Calculations on In2Ga5P7 (R3m) (+4.5% uniaxial strain along [0001]) with GFN1-xTB (tight binding) yield a volume of 23.8 Å³/atom.